Task: estimate the MACE-MPA-0 (machine-learned potential) result for Ru on the In site in InP (indium phosphide) (1 out of 16).
Answer: substitutional energy 1.07 eV

Q: What does HSE12 give for the (110) surface of Co2P2O7 [C2/m] (15.0 Å film) (remark: doubtful: it includes the strain energy of another functional's geometry)?
A: The γ$_{surf}$ is 0.39 J m-2.

Task: estimate the r2SCAN result for Se on the N site (site 3 of 4) in Hf$_{5}$Zr$_{2}$C$_{3}$N$_{4}$ [Cm, #8] (1 out of 12).
Answer: a-axis length 5.677 Å, lattice parameter b 3.278 Å, c lattice constant 18.92 Å, mean distance between the dopant and its 6 nearest neighbours 2.585 Å and change in average atomic volume 3.150 %

Q: What does PBEsol give for a ZrWMoN$_{2}$(010) slab [Cc, #9] (film 7.8 angstroms in thickness)?
A: The electronic DOS in a window of about ±0.2 eV centered on the Fermi energy is 0.530 states/eV per atom.

Q: What does PBEsol+DMFT give for a substitutional Ir atom in Fe (iron) [Fm$\bar{3}$m, #225] (1 out of 27)?
A: The long-time d-shell moment in the paramagnet (maximum over sites) is 0.712 μB and the largest unscreened (instantaneous) d-shell local moment is 1.964 μB.

Q: What does SOGGA give for neutral antisite Pt on the Fe sublattice (next to 4 Fe and 8 Pd) in Fe$_{3}$PtPd$_{2}$ [Pmmm, #47] (36-atom host supercell)?
A: The electronic DOS in a window of about ±0.4 eV centered on the Fermi energy is 0.807 states/eV per atom, the spin polarisation near the Fermi level is -54.54 %, the net spin magnetisation per cell is 57.88 μB and the largest single-site spin moment (m$_{max}$) is 3.074 μB.

Task: estimate the r2SCAN result for Ir$_{6}$NiGa$_{5}$ [Immm, #71].
Answer: calculated electronic band gap 0.00 eV

Task: estimate the PBEsol result for Au substituting for Ag in Cs2AgNbS4 [P-1] (1 in 4) (remark: doubtful: the cell isn't fully relaxed).
Answer: substitutional energy 0.25 eV

Q: What does HSE06 give for MoW$_{3}$Cr$_{9}$ [R3m, #160]?
A: The electronic DOS in a window of about ±0.4 eV centered on the Fermi energy is 0.687 states/eV per atom and the mixing enthalpy with respect to R$\bar{3}$m W$_{4}$Cr$_{9}$ and R$\bar{3}$m Mo$_{4}$Cr$_{9}$ is -1.564 meV atom⁻¹.

Task: estimate the HSE06 result for Ni$_{2}$CuAl$_{4}$ [I4/mmm, #139].
Answer: V/N 13.5 A^3/atom

Q: What does TASK give for an ErSeO$_{3}$Cl(010) slab [Pnma, #62] (film 3.5 angstroms in thickness)?
A: The largest single-site spin moment (m$_{max}$) is 2.853 μB.

Q: What does SevenNet-l3i5 (machine-learned potential) give for HfTi3CrN4 [Cm]?
A: The transverse acoustic velocity v$_{T}$ in polycrystalline form is 3.799 km s⁻¹ and the Debye temperature Θ$_{D}$ from the average sound velocity is 570.0 K.

Task: estimate the PBEsol result for Tl$_{2}$MnBr$_{6}$ [Fm$\bar{3}$m, #225] (remark: doubtful).
Answer: harmonic mean of the directional hole effective masses 1.019 m₀

Q: What does r2SCAN give for Ca$_{4}$Pt$_{8}$Al$_{5}$GaSi$_{2}$ [Cmm2, #35] (dopants far apart)?
A: The minimum distance between the two gallium atoms is 5.882 Å.

Task: estimate the PBEsol result for a neutral Ta vacancy in TaV$_{2}$Ru [F$\bar{4}$3m, #216] (pure-element reservoirs, 32-atom supercell).
Answer: ΔE$_{f}$ 3.73 eV

Task: estimate the BLYP result for Cl substituting for O in Sr4IrO6 [R-3c] (4.17% Cl).
Answer: net spin magnetisation per cell 2.999 μB and largest single-site spin moment (m$_{max}$) 0.533 μB

Task: estimate the r2SCAN result for orthorhombic silver thiogallate.
Answer: average electron effective mass 0.18 m₀

Q: What does LDA give for a Cu$_{4}$ZrS$_{4}$(001) slab [I$\bar{4}$2m, #121] (film 21.4 angstroms in thickness) (remark: doubtful: it includes the strain energy of another functional's geometry)?
A: The γ$_{surf}$ is 0.27 J m-2.

Q: What does PET-OMat-S (machine-learned potential) give for neutral antisite Fe on the Ni sublattice (site 4 of 5) in Fe$_{3}$PtNi$_{12}$ [Pmmm, #47] (pure-element reservoirs, 32-atom supercell)?
A: The ΔE$_{f}$ is -0.10 eV.

Task: estimate the TM result for Sr$_{2}$MoO$_{4}$ [Fmmm, #69].
Answer: V/N 14.1 A^3/atom

Task: estimate the HSE06 result for a FePt$_{2}$Zn(110) slab [P4/mmm, #123] (film 9.8 angstroms in thickness).
Answer: WF 4.68 eV

Q: What does HSEsol give for LaHfSbO6 [P312]?
A: The calculated min. direct gap is 5.148 eV.

Task: estimate the EAM (force field) result for Fe$_{2}$PtAu [P4/mmm, #123].
Answer: second-order elastic constant C$_{44}$ 75.41 GPa, Poisson's ratio (Voigt–Reuss–Hill average) 0.365, polycrystalline longitudinal elastic wave velocity v$_{l}$ 4.055 km s⁻¹, transverse acoustic velocity v$_{T}$ in polycrystalline form 1.867 km s⁻¹ and Debye temperature Θ$_{D}$ from the average sound velocity 262.9 K

Q: What does r2SCAN give for a neutral W vacancy (site 2 of 2) in Hf$_{2}$ZrW$_{3}$C$_{6}$ [C2/m, #12] (24-atom host supercell)?
A: The avg. 1NN radial relaxation around the defect (+ outward, − inward) is 0.061 Å and the largest displacement magnitude among host-lattice atoms is 0.222 Å.